Ru(0001) + 1/4 ML O (hcp hollows, 2×2), band of the antisymmetric Ru-C stretch of CH bonded to two C and Ru (mixed with the skeletal bend at CH bonded to two C and Ru; the higher in wavenumber of 2 such; one mode per cell) at the reacting site after the step RuCp2 → C10H9Ru* + H* (RuCp2 dissociates at a C-H bond of a ring), simulation cell of 1.0 nm²
functional: PBEsol
remark: not checked against measurements; the product may have lower forms
per-cell infrared absorption intensity for light polarized normal to the surface: 1.7 km/mol

α-cristobalite SiO2(101) with 4.9 single silanols per nm², band of the bend of OH bonded to Si (mixed with the Si-O stretch of OH bonded to Si; motion of the slab's own bonds; the lower in wavenumber of 2 such; one mode per cell) at the reacting site after the step O-SiMe3* + Sn(NMe2)4 → O-Sn(NMe2)3* + SiMe3(NMe2) (earlier: SiMe3(NMe2) binds at O-H and loses NMe2 as HNMe2), 1.6 nm² cell
functional: PBEsol
remark: not checked against measurements; the product may have lower forms; rough, from few k-points
in-plane IR intensity per cell (x + y): 140 km/mol

hydroxylated monoclinic HfO2(001), with 7.6 bridging OH per nm², band of the antisymmetric Hf-O stretch of OH bonded to two Hf (mixed with the bend of OH bonded to two Hf; symmetric Hf-O stretch of OH bonded to two Hf; 3 modes per cell) at the reacting site before the step O-H* + MoO2Cl2 → O-MoO2Cl* + HCl, 1.1 nm² cell
functional: PBEsol
remark: not checked against measurements; less sure, as it couples to atoms that were held
per-cell infrared absorption intensity for light polarized normal to the surface: 8.8 km/mol

uncovered (110) face of molybdenum, band of the C-H stretch of CH3 bonded to Ga and Mo (the higher in wavenumber of 2 such; one mode per cell) at the reacting site after the step GaMe3 → GaMe2* + Me*, simulation cell of 1.1 nm²
functional: rev-vdW-DF2
remark: not checked against measurements; the product may have lower forms
per-cell infrared absorption intensity for light polarized normal to the surface: 3.8 km/mol

p(2×2)-O on Ir(111) at a quarter monolayer in fcc hollows, band of the bend of CH bonded to two C, Ir and Pt (the 3rd highest in wavenumber of 4 such; one mode per cell) at the reacting site after the step Pt(MeCp)Me3 → C9H15Pt* + H* (Pt(MeCp)Me3 dissociates at a C-H bond of the ring's methyl), simulation cell of 1.0 nm²
functional: r²SCAN+rVV10
remark: not checked against measurements; the product may have lower forms
per-cell infrared absorption intensity for light polarized normal to the surface: 4.3 km/mol

Si(100)-(2×1):H with one H bonded to each Si of every dimer, band of the Si-H stretch of SiH bonded to three Si (the lower in wavenumber of 2 such; one mode per cell) at the reacting site after the step Si-H* + Mo(NtBu)2(NMe2)2 → Si-Mo(NtBu)2(NMe2)* + HNMe2, simulation cell of 1.2 nm²
functional: PBEsol
remark: not checked against measurements; the product may have lower forms
per-cell infrared absorption intensity for light polarized normal to the surface: 12 km/mol

hydroxyl-terminated α-Al2O3(0001) (15.3 μ-OH/nm²), band of the bend of CH bonded to two C (the 3rd highest in wavenumber of 9 such; 2 modes per cell) at the reacting site after the step O-H* + SiPh(OMe)3 → O-SiPh(OMe)2* + MeOH, simulation cell of 1.4 nm²
functional: PBEsol
remark: not checked against measurements; the product may have lower forms; rough, from few k-points
in-plane IR intensity per cell (x + y): 30 km/mol

β-Si3N4(0001) with 6.0 OH/nm² and 6.0 NH/nm², band of the N-H stretch of hydrogen-bonded NH bonded to two Si (one mode per cell) at the reacting site before the step O-H* + Hf(NMe2)4 → O-Hf(NMe2)3* + HNMe2, simulation cell of 1.5 nm²
functional: PBEsol
remark: not checked against measurements
per-cell infrared absorption intensity for light polarized normal to the surface: 8.2 km/mol

uncovered (111) face of aluminum, band of the Al-Si stretch of Si bonded to Al and three C (mixed with the motion of the slab's own bonds; 2 modes per cell) at the reacting site before the step SiMe3* → SiMe2* + Me* (earlier: SiMe3(NMe2) dissociates at its bond to NMe2), simulation cell of 1.1 nm²
functional: PBEsol
remark: not checked against measurements
per-cell infrared absorption intensity for light polarized normal to the surface: 1.3 km/mol

zinc-blende ZnS(110), with one H2S for each top Zn, a third of them split into SH and H, band of the S-H stretch of hydrogen-bonded SH2 bonded to Zn (the higher in wavenumber of 2 such; one mode per cell) at the reacting site after the step S-H* + MoO2Cl2 → S-MoO2Cl* + HCl, 1.2 nm² cell
functional: rev-vdW-DF2
remark: not checked against measurements; the product may have lower forms
per-cell infrared absorption intensity for light polarized normal to the surface: 14 km/mol

WO3(001) (monoclinic, clean surface), band of the symmetric Mo-O stretch of O bonded to Mo and W (one mode per cell) at the reacting site after the step MoO2Cl2 → MoO2Cl* + Cl*, simulation cell of 1.1 nm²
functional: r²SCAN+rVV10
remark: not checked against measurements; the product may have lower forms
per-cell infrared absorption intensity for light polarized normal to the surface: 170 km/mol

H-terminated diamond(111) (one H per surface C atom), band of the C-H stretch of CH bonded to three C (3 modes per cell) at the reacting site after the step C-H* + SiMe3(NMe2) → C-SiMe3* + HNMe2, simulation cell of 0.9 nm²
functional: r²SCAN+rVV10
remark: not checked against measurements; the product may have lower forms
per-cell infrared absorption intensity for light polarized normal to the surface: 0.1 km/mol

a-InGaZnO4 terminated by OH at an areal density of 6.9 nm⁻², band of the twist of SiH2 bonded to two O (one mode per cell) at the reacting site after the step O-SiH2(NHtBu)* + H2O → O-SiH2(OH)* + tBuNH2 (earlier: SiH2(NHtBu)2 binds at O-H and loses NHtBu as tBuNH2), simulation cell of 1.2 nm²
functional: rev-vdW-DF2
remark: not checked against measurements; one small patch, and a learned potential made the glass; the product may have lower forms
per-cell infrared absorption intensity for light polarized normal to the surface: 0.3 km/mol

bare TiN(100), band of the antisymmetric Ti-N stretch of N bonded to Mo and five Ti (the lower in wavenumber of 2 such; one mode per cell) at the reacting site after the step MoO2Cl2 → MoO2Cl* + Cl*, 1.2 nm² cell
functional: PBEsol
remark: not checked against measurements; the product may have lower forms
per-cell infrared absorption intensity for light polarized normal to the surface: 0.0 km/mol